Calculated properties

| Formula | Space group | Case | Theory | Remark | Result |
|---|---|---|---|---|---|
| reaction Ta(N(CH3)2)2* → Ta(CH3NCH2)(N(CH3)2)* + H* on N-terminated ε-TaN(10-11) | - | - | r²SCAN+rVV10//rev-vdW-DF2 | this method puts whole depositions too far uphill | reaction energy relative to isolated adsorbed species, without coadsorbate interactions -0.99 eV |
| α-AlF3(01-12) with one added AlF3 unit | - | reaction Al* + 3 F* → AlF3(g) at the added Al atom (originally bonded to 5 F), 1.92 nm² cell | ωB97M-V//r²SCAN+rVV10 | not checked against measurements | desorption energy of the volatile etch product 3.32 eV |
| TiN(111) with a full monolayer of O at the next-layer N lattice sites and 1/3 ML H bonded to O | - | reaction O-H* + HfCp2Me2 → O-Hf(C5H5)2Me* + CH4 (HfCp2Me2 = bis(cyclopentadienyl)dimethylhafnium), 0.93 nm² cell | r²SCAN+rVV10 | - | net Bader charge of the reacting H atom at the TS 0.44 e; net Bader charge of the reacting Hf atom at the TS 2.15 e; net Bader charge of the reacting C atom at the TS -0.56 e |
| cubic indium(III) oxide | - | Cr(In), on the In site with 6 O neighbours at a mean 2.19 Å, net spin 1 μB at charge +2 and 2 μB at charge +1 | DFT-HSE06 | such values missed their lab check | luminescence band width at 0 K for capture of an electron by the defect with charge +2 0.55 eV |
| beta-Si3N4 | P63/m | In on Si's site, charge -1 | DFT-HSE06 | its small supercell probably lowers the symmetry | smallest eigenvalue of the on-site force-constant matrix of In 21.1 eV/Å²; intermediate principal on-site spring constant k_mid of indium 24.4 eV/Å²; maximum principal value of the onsite force-constant tensor Φ_ii of the indium atom 29.6 eV/Å² |
| free-standing (001) slab of tetragonal (P42/nmc) HfO₂ with 6 cation layers | - | indexed on a 3.6 × 3.6 × 5.2 Å cell, at +1.5% biaxial strain, bare | HSE06 on r²SCAN+rVV10 geometries | not checked against measurements; it may have no barrier to the lower form; only metastable; the k-mesh can miss a band edge | electron affinity E_vac − E_C (bulk E_C, avg. of both faces) 2.69 eV |
| gas-phase EI fragmentation pathway MoO₂Cl(NH₂) + e⁻ → MoOCl(NH₂) + O⁺ + 2e⁻ | - | - | B2GP-PLYP-D3(BJ)//ωB97X-D3(BJ) | not checked against measurements; a ground state's spin is unsure | thermodynamic threshold (T = 0 K) 20.42 eV |
| interstitially incorporated Li in amorphous Al₂SiO₅ | - | charge +1, mean over cells' lowest sites | DFT-r2SCAN | this method missed its lab check; a learned potential made the glass | first-neighbour distance of the Li atom 1.95 Å |
| silicon carbide | P6₃mc | nitrogen occupying the silicon site at a triple Shockley fault with (5,3) stacking on the (0001) plane, 4H polytype, Zhdanov numbers counted towards the Si face, charge +1, relative to its cubic site in the bulk on the polar fault's lower-energy side | r²SCAN (VASP) | not checked against measurements; uncertain by about 0.01 eV from the potential step across the fault | segregation energy E_seg (negative if favorable) in locally cubic stacking, 0.9 Å from the fault center on the anion-face side 0.184 eV; site energy at 1.6 Å from the fault center toward the cation face (hexagonal stacking) 0.244 eV; segregation energy E_seg (negative if favorable) in locally cubic stacking, 3.5 Å from the fault center on the anion-face side 0.108 eV; segregation energy in a cubic-stacked layer 4.1 Å from the fault centre towards the cation face 0.174 eV; site energy at 14.2 Å from the fault center toward the cation face (hexagonal stacking) 0.315 eV |
| gaseous MeCHO | - | name: acetaldehyde | binary-encounter-Bethe (BEB) theory on Hartree-Fock orbitals with an ωB97M-V threshold | - | peak value of the total electron ionisation cross-section Q_ion 6.17 Å² |
| HZO | Pc | Al(Zr), polar orthorhombic phase, Hf and Zr in alternate (001) planes, charge +1, spin 1, about C1 symmetry, nucleus: Hf with 7 O at 2.09 to 2.21 Å, 2.17 Å from the atom with the most spin | DD-PBE0 on HSE06 geometries | a lower, rearranged state exists; the isotropic part lacks core polarization | ¹⁷⁷Hf isotropic hyperfine parameter a_iso -9.70 MHz; axial hyperfine constant b of hafnium-177 with A∥ = a + 2b -0.40 MHz |
| surface-bound Al(CH₃CH(CH₂)CH₃)2Br on Al₃Ti(110) with aluminum termination | - | - | rev-vdW-DF2 | this method missed its lab check; some starts fell apart, so it may be short-lived | adsorption energy ΔE_ads (exothermic negative) -1.41 eV; formation energy ΔE_f with respect to solid aluminum and gaseous HBr, CH₄ and H₂ 2.59 eV |
| HfNiSi | Pnma | r2SCAN structure, axes b < a < c | r²SCAN with spin–orbit coupling + Boltzmann transport with a constant mean free path | the same calculation in r2SCAN missed its lab check | n_H(295 K) from the magnitude of the mean Hall coefficient 0.196 ×10²² cm⁻³; Hall mobility at 295 K normalized to a 1 nm mean free path 2.71 cm²/Vs |
| MoOCl adsorbed on Mo/Si-terminated tetragonal MoSi2(110) | - | - | rev-vdW-DF2 | - | shortest Mo-Si distance (adsorbate Mo, surface Si) 2.37 Å; minimum Mo-Mo bond length between adsorbate and surface 2.84 Å; shortest Cl-Mo distance (adsorbate Cl, surface Mo) 2.59 Å; shortest O-Mo distance (adsorbate O, surface Mo) 2.08 Å; molybdenum–chlorine bond length in the adsorbate 2.40 Å; molybdenum–oxygen bond length in the adsorbate 1.81 Å |
| pair of neutral Cd and Te atoms in vacuum | - | lowest electronic state found | scalar-relativistic r²SCAN | - | HOMO energy at 0.8 Å -2.20 eV; HOMO energy at 0.9 Å -2.08 eV; HOMO energy at 1 Å -4.68 eV; HOMO energy at 1.1 Å -6.17 eV; HOMO energy at 1.2 Å -6.76 eV; HOMO energy at 1.3 Å -6.75 eV |
| amorphous In-Zn-O with In:Zn = 1:5 | - | O atom (bonded to 4 Zn; to 5 Zn without the defect; 2.54 Å from the defect) at an O vacancy holding one H (charge +1; as H on metal; the missing O was bonded to 4 Zn; nearest metals Zn at 2.0 Å, Zn at 2.1 Å, Zn at 2.2 Å, Zn at 2.6 Å and Zn at 3.6 Å) | HSE06 on r²SCAN geometries | such values missed their lab check; a learned potential made the glass; includes a lasting rearrangement of the glass | NQCC C_Q for ¹⁷O 6.20 MHz |
| gas-phase dissociation CoCp(N2)⁺ → CoCp⁺ + N2 | - | - | ωB97M-V//ωB97X-D3(BJ) | not checked against measurements | dissociation energy at 0 K 0.84 eV |
| 2H-MoS2 | P63/mmc | Gd on Mo's site | G0W0@r²SCAN + r²SCAN+rVV10 relaxation energies | a charge may not be stable; a doubtful quasiparticle; not converged with the cell's size; not checked against measurements; 4f levels left out | triple acceptor level (-2/-3) above E_v 1.46 eV |
| a-In-Ga-Zn-O (In:Ga:Zn = 1:4:1) containing an O_i defect | - | mean over sites | HSE06 (relaxed in HSE06) | a learned potential made the glass; not checked against measurements, and a related check on crystals missed; the RPA puts such levels lower in energy | transition level (0/-2) below E_c 1.30 eV |
| silicon | - | (Al(Si)–Pt(Si)) defect complex, charge 0, spin 1/2, about C1 symmetry, nucleus: Pt with 3 Si at 2.34 to 2.35 Å and 1 Al at 2.44 Å, part of the defect, 2.35 Å from the atom with the most spin | DFT-HSE06 | transition-metal guests' couplings missed their lab check; much of the isotropic part may be the PAW potential's error; the orbital term is left out, and may be large | isotropic ¹⁹⁵Pt hyperfine coupling constant A_iso -332 MHz |
| the reaction C6H6* → CHCHCHCHCHCH* on Al-terminated γ-TiAl(110) | - | - | RPBE//rev-vdW-DF2 | not checked against measurements | reaction energy relative to isolated adsorbed species, without coadsorbate interactions 1.31 eV |
| Re + Re system (two neutral atoms in free space) | - | lowest electronic state found, relative to the separate atoms | scalar-relativistic LDA | not checked against measurements; lacks spin-orbit coupling, which matters here | interaction energy at a separation of 1.8 Å -3.936 eV; interaction energy at a separation of 2 Å -5.690 eV |
| dissociative attachment process e + CF₂I → F⁻ + CFI in the gas phase | - | - | PBE0-D3(BJ)//ωB97X-D3(BJ) | not checked against measurements | thermodynamic threshold (T = 0 K) 1.09 eV |
| O on Bi's site in free-standing monolayer BiOCl | - | - | DFT-HSE06 | the same atoms are lower as another defect; one charge is never the lowest in HSE06 (negative U); such values missed their lab check | double donor level (+2/+1) above E_v 0.43 eV; double donor level (+2/+1) below E_c 3.34 eV; CTL (+2/+1) w.r.t. vacuum -7.75 eV |